compound & space group & method & remark & magnetic moment [μB per atom] \\
\hline
CuGa3As2Te2 & P-4m2 & r2SCANh & - & 0.00 \\
orthorhombic AgAsSe & Pnma, No. 62 & r2SCAN+rVV10 & - & 0.00 \\
Na2Ti3O7 & P21/m & HSE06 & - & 0.00 \\
hexagonal Mn$_{3}$Hf$_{2}$Ge & P6$_{3}$/mmc, No. 194 & r²SCAN & - & 0.00 \\
orthorhombic BiHgAs & Pmn2$_{1}$, No. 31 & r2SCAN+rVV10 & - & 0.00 \\
hexagonal MoSe & P6$_{3}$/m, No. 176 & r²SCAN & - & 0.00 \\
hexagonal Mn$_{3}$Nb$_{2}$Si & P6$_{3}$/mmc, No. 194 & r²SCAN & the magnetic order is undecided & 0.00 \\
monoclinic Ag$_{8}$AuB$_{7}$C$_{32}$N$_{32}$ & Cm, No. 8 & r²SCAN & - & 0.00 \\
YAl2 & Cmmm & r²SCAN & - & 0.00 \\
tetragonal Ga$_{2}$MgSiAs$_{4}$ & I$\bar{4}$2m, No. 121 & r2SCAN+rVV10 & - & 0.00 \\
monoclinic RhMn$_{2}$Se$_{4}$ & C2/m, No. 12 & r²SCAN & - & 0.00 \\
D019 Ni$_{3}$Zr & P6$_{3}$/mmc, No. 194 & PBEsol & - & 0.00 \\